DFT results

## TiBiAl2O6 (R3)
SevenNet-0 (machine-learned potential) results
C44: 62.11 GPa

## ZrSn3S4Se4 (P3m1), +2.4% biaxial strain in the (0001) plane
PBE+D3(BJ) results
harmonic mean of the directional hole effective masses: 0.282 m0
E_strained − E_unstrained: 10.57 meV/atom
average of the two in-plane principal stresses (tension taken as positive): 2.974 GPa

## Cu₇Ag₂NiPt₂ (Pmmm, #47)
SevenNet-0 (machine-learned potential) results
compression modulus: 145 GPa

## half-Heusler FeTaSb
PET-OMat-S (machine-learned potential) results
V/N: 17.6 Å³/atom